Calculated properties

According to PBE0-D3(BJ)//ωB97X-D3(BJ), the electron-impact fragmentation of MoF3(NH2) gas into the positive ion MoF3⁺ and the negative ion NH2⁻ (remark: not checked against measurements) has a thermochemical threshold energy at 0 K of 11.85 eV.